Simulation summary

PbS (R3̄m); hybrid DFT (HSE06); calculated E_g (direct): 0.50 eV [experimental value: PbS (rocksalt, Fm-3m): smallest direct gap = 0.41 eV (300 K)]
(301)-oriented Ho₃Pt₂ surface (P4/mbm); DFT (r2SCAN); work function Φ: 3.16 eV
Zn₅InTe₆ (R3m); DFT (r2SCAN); B_0: 46 GPa
SnMo₃O₈ (P3m1); hybrid DFT (HSE06); magnetization M: 0.00 μB per atom
RbY₃Hf₂O₉ (P2₁); r2SCAN+rVV10; G: 70 GPa; Young modulus: 179 GPa
PdO₂ (Pnma); r2SCAN+rVV10; average volume per atom: 11.0 Å³/atom
Ru₈GeSi₇ (Pm3̄m); DFT (r2SCAN); average volume per atom: 12.5 Å³/atom
BaYGaTaN3 (P21/m); DFT (r2SCAN); G: 31 GPa; Young modulus: 83 GPa
LiRh2O4 (Pmn21); DFT (r2SCAN); ΔH_f: -1.23 eV per atom
Pt₁₃Ag₂Au₃B₂ (P31m); DFT (r2SCAN); crystallographic density D_x: 18.54 g/cm3; formation energy with respect to competing phases: 40 meV per atom; atomisation energy per atom: 5.20 eV per atom; DOS at E_F: 0.67 per eV per atom
(011̄8)-oriented Ta₂Fe₃GaAs surface (R3m), spin polarization neglected; DFT (r2SCAN) (remark: may be polar); surface formation energy: 2.47 J/m^2
NbGe (P2₁3); DFT (r2SCAN); B_0: 170 GPa
BaBiCl₅ (C2/c), spin polarization neglected; HSEsol; calculated bandgap: 3.34 eV
NaSrZnSiC6 (P-3m1); DFT (r2SCAN); magnetization M: 0.00 μB per atom
La₃CmW₆O₂₄ (P1); DFT (r2SCAN); B_0: 65 GPa
TiV₄₇Ga₁₅BC₁₆ (Pm); DFT (r2SCAN); ΔH_f: -0.49 eV per atom
NaY₂Al₃Hf₂O₁₂ (I4₁/acd), element: Al; GIPAW in r2SCAN-L, on the structure from r2SCAN; average ²⁷Al chemical shift: 63 ppm; largest ²⁷Al chemical shielding span (σ_33 − σ_11): 11 ppm
ZrBr₂ (P6₃/mmc); HSE06+D3; ΔH_f: -1.49 eV per atom [experimental value: ZrBr2 (trigonal): formation enthalpy = -404.6 kJ/mol (298 K)]
Ba2HfZrPd4 (P4/mmm); DFT (r2SCAN); magnetization M: 0.00 μB per atom
Hf2Ta8CuC9N2 (R-3m); DFT (r2SCAN); ΔH_f: -0.77 eV per atom
Li4BaSrCaSi2N6 (P1); DFT (r2SCAN); G: 43 GPa; Young modulus: 110 GPa
Mg₂FeTi₃N₆ (C2/m); DFT (r2SCAN); crystallographic density D_x: 4.76 g/cm3; formation energy with respect to competing phases: 26 meV per atom; atomisation energy per atom: 5.61 eV per atom; DOS at E_F: 0.18 per eV per atom
LiCuMgSiS₄ (P2₁); hybrid DFT (HSE06); calculated bandgap: 3.60 eV
TlLa3O6 (R-3); HSEsol; calculated E_g (direct): 3.80 eV; calculated band-gap energy (incl. SOC): 3.77 eV; crystallographic density D_x: 7.04 g/cm3; formation energy with respect to competing phases: 36 meV per atom
LiScHf₄Zr₁₅O₃₉ (P1); hybrid DFT (HSE06); calculated bandgap: 2.18 eV
Hf3B2Te (P-3m1); DFT (r2SCAN); magnetization M: 0.00 μB per atom
ReAsTeO7 (Pc); r2SCAN+rVV10; B_0: 26 GPa
Rb3Mg2Cl7 (I4/mmm); DFT (r2SCAN); magnetization M: 0.00 μB per atom
BaGaAlSe₄ (I222); HSEsol; ΔH_f: -1.37 eV per atom
LuAgTe₂ (P4̄2₁m), neutral Te vacancy defect (VTe), Te-rich limit; r2SCAN+rVV10; formation energy: 2.86 eV
(112̄2)-oriented MgO surface (P6̄m2); DFT (r2SCAN); surface formation energy: 2.03 J/m^2 [experimental value: MgO (Fm-3m): mean surface energy = 1 J/m² (298 K)]
Nb₃Te₂Br₄ (P1̄); r2SCAN+D4; crystallographic density D_x: 5.94 g/cm3; formation energy with respect to competing phases: 24 meV per atom